Calculations on the point defect Mg_Ga in β-Ga2O3 (charge +1, spin 1, on the Ga site with 6 O at a mean 2.00 Å, about C1 symmetry, nucleus: O with 2 Ga at 1.92 to 2.09 Å and 1 Mg at 2.15 Å, with the most spin) with PBEsol on HSE06 geometries yield an isotropic ¹⁷O hyperfine coupling a of -10.5 MHz, an axial ¹⁷O hyperfine coupling b (A∥ = a + 2b) of -38.4 MHz, a quadrupole coupling eQVzz/h of ¹⁷O of -6.37 MHz and a net spin on the atom (in its Voronoi cell) of 0.539 electrons.

With r²SCAN+rVV10, we obtain for a neutral Si atom on Ga's site in H-terminated GaN(000-1) (H on three top atoms in four, 1.05 nm² cell) (remark: its electronic state is in doubt; the polar slab has an unscreened field) a mean length of the Si atom's bonds to the host (in the second atomic layer) of 1.77 Å.